Simulation summary

cubic aluminum (Al) (space group Fm-3m), B-O pair (interstitial B and interstitial O), 108-atom host supercell | r2SCAN meta-GGA (remark: not checked against measurements; only an order of magnitude, with no vibrational entropy) | log10 of the equilibrium association constant K = [XY]/([X][Y]) in dilute solution at 100 °C (pair and free-solute concentrations per host atom) 3.8 | log10 of the equilibrium association constant K = [XY]/([X][Y]) in dilute solution at 400 °C (pair and free-solute concentrations per host atom) 2.6
orthorhombic CaSn (space group Cmcm), after r2SCAN structural relaxation, unit cell with c < a < b | HSE06 + Boltzmann transport with a constant mean free path (remark: not checked against measurements) | transverse orbital magnetoresistance ratio averaged over three axes for field times mean free path of 100 T nm 0.56 % | transverse orbital magnetoresistance ratio averaged over three axes for field times mean free path of 1000 T nm 24 % | three-axis-averaged longitudinal orbital magnetoresistance at Bλ = 100 T·nm 0.12 % | three-axis-averaged longitudinal orbital magnetoresistance at Bλ = 1000 T·nm 3.6 %
single Cd atom on unsupported single-vacancy (SV) graphene, one C removed and the 3 vacancy-edge atoms exchanged for N | HSE06+rVV10 on r2SCAN+rVV10 geometries (remark: not checked against measurements) | trans-sheet penetration energy barrier measured from the as-landed position 4.77 eV
bare alpha-Al<sub>2</sub>O<sub>3</sub> (0001), C atom (bonded to H, O and 2 C; one of 4 alike) of intact adsorbed Ti(OiPr)4, surface concentration Γ = 0.73 nm⁻² | HSE06 ΔSCF on r2SCAN+rVV10 geometries (remark: not checked against measurements) | core-level C 1s binding-energy shift (relative to C bonded to H, O and 2 C in gaseous Ti(OiPr)4) -0.29 eV
low-density a-InGaZnO<sub>4</sub> (ρ = 5.53 g/cm³), metal with the most spin at an O vacancy holding one H (charge 0; with one electron trapped on metals) | LAK on r2SCAN geometries (remark: not checked against measurements; a learned potential made the glass; the isotropic part lacks core polarization; such forms are almost never the stable ones; most sites may ionize in a larger cell) | isotropic ¹¹⁵In hyperfine coupling (mean over 15 sites where that is In) 4715 MHz | Fermi-contact term of the ¹¹⁵In hyperfine interaction (lowest value among 15 sites where that atom is In) 2350 MHz | ¹¹⁵In isotropic hyperfine parameter a<sub>iso</sub> (upper end of the range over 15 sites where that metal is In) 9100 MHz | scatter (1σ) of the isotropic ¹¹⁵In hyperfine coupling (over 15 sites where that is In) 1781 MHz | isotropic ¹¹⁵In hyperfine coupling (mean over the 5 sites where it's bonded to 3 O) 6345 MHz | isotropic ¹¹⁵In hyperfine coupling (mean over the 6 sites where it's bonded to 4 O) 4223 MHz
hexagonal ruthenium carbide (RuC) (space group P-6m2) | r2SCAN+rVV10//rev-vdW-DF2 (remark: not checked against measurements; has imaginary modes) | harmonic ΔG of formation at 200 °C 0.537 eV/atom | harmonic ΔG of formation at 300 °C 0.531 eV/atom | harmonic ΔG of formation at 400 °C 0.523 eV/atom
gas-phase ligand exchange via proton transfer PtCl₂(CO)₂ + CH₃CH(CH₃)OH → Pt(CH₃CH(CH₃)O)Cl(CO)₂ + HCl | ωB97X-D3(BJ) | Pt-O bond length in the first product (bond formed by the reaction) 1.96 Å | Mayer bond order of the new Pt-O bond in the first product 0.73 | Hirshfeld partial charge on the Pt atom of the first product 0.37 e | length of the newly formed H–Cl bond in the second product 1.28 Å | Mayer bond order of the second product's new hydrogen–chlorine bond 0.99
SiCl4 adsorbed on graphite(0001), molecular adsorption, coverage 0.77 nm⁻² | rev-vdW-DF2//r2SCAN+rVV10 (remark: not checked against measurements) | adsorbate binding energy E<sub>b</sub> (more negative = stronger binding) -0.40 eV
the 180° domain wall on (100) in polar orthorhombic (Pca21) HfO2, with the tetragonal pattern kept and the polar layers shifted by half a cell | DFT (PBEsol) (remark: not checked against measurements) | domain-wall energy 437.1 mJ/m² | barrier for rigid one-step wall motion, O staying in its cation tetrahedron 7.5 mJ/m² | polarisation jump ΔP across the wall, oxygen not leaving its cation tetrahedron 108.7 μC cm⁻²
gaseous BMe2(NEtMe), name: (ethylmethylamino)dimethylborane | B2GP-PLYP-D3(BJ)//ωB97X-D3(BJ) | vertical IE 8.85 eV
AlN(10-10), with one NH2 on each top Al and one H on each top N, Al atom (in CH5AlN; bonded to N and C, and to 2 N of the surface) of the adsorbed product of the step N-AlMe2* + NH3 → N-AlMe(NH2)* + CH4 (earlier: AlMe3 monomer binds at N-H and loses Me as CH4), coverage 1.08 per nm² | PBEsol ΔSCF on r2SCAN+rVV10 geometries (remark: not checked against measurements; the product may have lower forms) | Al 2p3/2 BE shift from Al bound to 3 C in gas-phase TMA -2.16 eV
low-cristobalite SiO<sub>2</sub>(101) with 4.9 single silanol groups per square nanometre, reaction O-Hf(NEt2)3* + H2S → O-Hf(NEt2)2(SH)* + HNEt2 (co-reactant's ligand exchange; following O-H* + Hf(NEt2)4 → O-Hf(NEt2)3* + HNEt2; the grafted Hf is bonded to one O and one OH of the surface), A = 1.63 nm² per surface cell | transition-state theory on HSE06-D3(BJ)//r2SCAN+rVV10 (remark: r2SCAN+rVV10 missed its lab check on barriers; a higher saddle may lie on the way; a lower path may exist) | log10 k<sub>ads</sub>→TS (k in s⁻¹) at 300 °C 5.4 | log10 k<sub>ads</sub>→TS (k in s⁻¹) at 400 °C 6.5
hydroxylated monoclinic ZrO<sub>2</sub>(-111) with 4.5 bridging OH nm⁻², reaction MoOCl4 → MoOCl3* + Cl*, 1.33 nm² periodic slab, gas held at 10 Pa | transition-state theory on r2SCAN+rVV10 (remark: this method missed its lab check on sticking probabilities; includes a rearrangement of the surface; other bonds change too; the product can fall back, so it assumes a further step that takes 1 s; with estimated vibrations) | log10 of the site-normalised net rate (s⁻¹) at 150 °C, parallel reactions not considered 1.1 | log10 of the site-normalised net rate (s⁻¹) at 250 °C, parallel reactions not considered 0.8 | log10 of the site-normalised net rate (s⁻¹) at 350 °C, parallel reactions not considered 0.7 | log10 of the site-normalised net rate (s⁻¹) at 450 °C, parallel reactions not considered 0.5
gas-phase reaction In(OH)2 → In(OH) + OH | ωB97M(2)//PBE0-D3(BJ) (remark: not checked against measurements) | DH_298 (bond dissociation enthalpy) 174.6 kJ/mol
bare (111)-oriented silver surface, ordered monolayer of the carboxylic acid C19H38O2 (R-COOH → RCOO* + ½ H2, R = octadecyl), surface density 5.56 molecules per nm², 2 in each cell | optB88-vdW on rev-vdW-DF2 geometries (remark: not checked against measurements; noisy by about 0.05 eV) | work function of the bare surface 4.77 eV
silicon (Si), Bi–C complex (Bi<sub>Si</sub>–C<sub>Si</sub>), q = 0, C3v | PBEsol at r2SCAN's lattice | C–Si separation averaged over 3 neighbours of the defect's carbon atom (64-site supercell, single-k-point sampling) 1.948 Å
in-layer selenium interstitial in freestanding single-layer 2H-WSe<sub>2</sub> biaxially stretched by 2% | dielectric-dependent range-separated hybrid r2SCAN (remark: the same atoms are lower as another defect; such values missed their lab check) | trap level E<sub>t</sub> − E<sub>v</sub> (+/0) 0.89 eV | trap depth E<sub>c</sub> − E<sub>t</sub> (+/0) 1.40 eV | ε(+1/0) − E<sub>vac</sub> -4.96 eV | trap level E<sub>t</sub> − E<sub>v</sub> (0/−) 2.08 eV | trap depth E<sub>c</sub> − E<sub>t</sub> (0/−) 0.21 eV | ε(0/-1) − E<sub>vac</sub> -3.77 eV
first intermediate of the wet-etch step in which aqueous HF breaks the Si-N bond of the silicon nitride cluster Si(NH<sub>2</sub>)F<sub>2</sub>-N(SiH<sub>3</sub>)<sub>2</sub>, 3 further explicit waters, etchant at 1 mol/L, associative path; at this point: adduct | B3LYP-D4/C-PCM | Si–N distance to the leaving group 1.727 Å
4H-silicon carbide, Mg–H complex (Mg<sub>Si</sub>–H<sub>i</sub>), 4H polytype, charge 0, spin 1/2, on the quasi-cubic site of Si, about C1 symmetry, nucleus: Mg with 1 H at 1.75 Å and 5 C at 2.00 to 2.60 Å, part of the defect, 2.07 Å from the atom with the most spin | HSE06 hybrid DFT (remark: rough, as it's sensitive to the k-mesh; the isotropic part lacks core polarization) | ²⁵Mg isotropic hyperfine coupling constant 6.98 MHz | axial component b of the ²⁵Mg hyperfine tensor (A<sub>∥</sub> = A<sub>iso</sub> + 2b) -4.04 MHz
hexagonal osmium (Os) (space group P6<sub>3</sub>/mmc), free-standing 0.44 nm diameter [2-1-10] nanowire, 3 atoms per unit cell | r2SCAN meta-GGA (remark: magnetic here, unlike the bulk, perhaps spuriously) | mean relative bond-length change Δd/d<sub>0</sub> on relaxing the ideal bulk-truncated structure -5.7 % | greatest width of the nanowire between atomic centres 2.4 Å
cubic ordered Si<sub>0.5</sub>Ge<sub>0.5</sub> (space group F-43m), recoiling Si atom, single 20.6 eV recoil event in a 144-atom cell at 0 K, 4-fold Ge coordination, launched ~3° from [110] and 38° from the vector to a bonded neighbour, initial line of flight passing 0.2 Å from the Si atom 3.9 Å ahead | RPBE on r2SCAN geometries (remark: not checked against measurements) | E<sub>stored</sub> (relaxed defect configuration) 5.48 eV
atomic H adsorbed on Ru(0001) precovered with 10.1 H per nm², 1.59 nm² cell | optB88-vdW//rev-vdW-DF2 (remark: the same calculation in rev-vdW-DF2 missed its lab check on clean surfaces; the search may have missed a lower arrangement of the layer; the clean surface's cell may differ in width) | change in E<sub>ads</sub> with respect to the pristine surface (positive = less strongly bound) 0.08 eV
non-crystalline In-Ga oxide of metal composition In:Ga = 3:1, O atom (bonded to 2 In and 1 Ga; 3.90 Å from the defect) at interstitial H (charge -1; as a hydroxyl; nearest metals In at 2.6 Å, In at 2.7 Å, In at 2.8 Å, In at 2.9 Å and In at 3.1 Å) | r2SCAN meta-GGA (remark: such values missed their lab check; a learned potential made the glass; it may ionize in a larger cell; metals trap two of the electrons, and in HSE06 such forms are almost never as stable as charge +1) | C_Q (e²qQ/h) of ¹⁷O 5.44 MHz | EFG asymmetry parameter η 0.32
Al<sub>0.67</sub>Sc<sub>0.33</sub>N (wurtzite), Y content 8.33% of cation sites, (0001) layer biaxially strained by -3%, one Al<sub>28</sub>Sc<sub>16</sub>Y<sub>4</sub>N<sub>48</sub> quasirandom cell, no configurational averaging | DFT-LDA (remark: the same calculation in r2SCAN+rVV10 missed its lab check) | optical dielectric constant normal to the c-axis 5.66 | out-of-plane optical dielectric constant (parallel to c) 5.82
dissociative attachment process e + PH<sub>2</sub>I → I + PH<sub>2</sub>⁻ in the gas phase | r2SCAN-D4//ωB97X-D3(BJ) (remark: not checked against measurements) | thermodynamic threshold (T = 0 K) 0.96 eV
one Ru atom on free-standing monolayer h-BN with a four-atom hole (one N and its three neighbours) whose 6 rim atoms each carry one H | rev-vdW-DF2 on r2SCAN+rVV10 geometries (remark: not checked against measurements; assumes that the spin changes freely) | trans-sheet penetration energy barrier measured from the as-landed position 0.50 eV
the reaction Ta(CH3C(CH2)(CH3)N)* → Ta* + CH3C(CH2)(CH3)N* on Si-terminated TaSi2(10-12) | optB88-vdW//rev-vdW-DF2 (remark: the same calculation in rev-vdW-DF2 missed its lab check; the saddle has no imaginary mode on a rigid slab; the surface itself rearranges) | activation barrier relative to the adsorbed reactant 1.49 eV
gaseous PtCl2(CO), name: carbonyldichloroplatinum | CCSD(T)//ωB97X-D3(BJ) (remark: not checked against measurements) | vertical IE 9.99 eV | AIE 9.87 eV | vertical electron affinity 2.49 eV | adiabatic electron affinity (AEA) 3.18 eV | VDE (anion) 3.71 eV
beta-Ga2O3 (space group C2/m), Ni on Ga's site, charge 0, spin 1/2, on the Ga site with 6 O at a mean 2.00 Å, about C1 symmetry, nucleus: O with 3 Ga at 1.88 to 2.13 Å and 1 Ni at 1.89 Å, 1.89 Å from the atom with the most spin | PBEsol on HSE06 geometries (remark: the sign means little, as η is near 1) | ¹⁷O C<sub>Q</sub> -3.38 MHz
NaTaO<sub>3</sub> in its perovskite form, (001) epilayer, -1% equibiaxial strain, Pnma, pseudocubic axes chosen so that a ≤ b | DFT-LDA (remark: the same calculation in r2SCAN+rVV10 missed its lab check; r2SCAN+rVV10 missed a lab check of how strain shifts anatase's soft mode; the soft mode is very sensitive to the pseudopotentials) | soft-mode frequency (E ∥ a) 99 cm-1 | soft-mode frequency along the b axis 99 cm-1 | soft-mode frequency (E ∥ c) 66 cm-1 | fractional soft-mode contribution to ε<sub>ion</sub> along a 0.31 | proportion of the ionic dielectric response along b arising from the soft phonon 0.31 | c-axis soft-mode contribution normalized to the c-axis ionic dielectric constant 0.22
the reaction AlI3* + RhCl3* → AlClI3* + RhCl2* on Al/Rh-terminated RhAl(110) | harmonic transition-state theory on optB88-vdW//rev-vdW-DF2 (remark: the same calculation in rev-vdW-DF2 missed its lab check on barriers; close to its periodic image, so may depend on the cell's size; further bonds break past the saddle) | 200 °C forward rate constant per site at unit coverages, log10(k/s⁻¹) 10.6 | 300 °C forward rate constant per site at unit coverages, log10(k/s⁻¹) 10.8 | 400 °C forward rate constant per site at unit coverages, log10(k/s⁻¹) 10.9 | log₁₀(k_−1/s⁻¹), reverse step, per site with θ = 1 for each reacting adsorbate, T = 300 °C 6.3
a free-standing (001) film of 6 cation layers cut from polar orthorhombic (Pca21) Hf0.5Zr0.5O2, polar axis c, Hf and Zr in alternate planes, at -1.5% biaxial strain, with 1 × (OH⁻ added on the positive face and H⁺ added on the negative face) per 26 Å² cell | HSE06 on r2SCAN+rVV10 geometries (remark: not checked against measurements) | surface energy σ (mean of both faces, relative to the equally strained crystal and free H2O at 0 K) 1.2 J m⁻² | energy relative to the bulk monoclinic (P21/c) phase without strain and free H2O at 0 K 415.7 meV per cation | total energy of the uncleaved crystal at matching strain relative to that of undeformed monoclinic bulk (space group P21/c) 89.3 meV per cation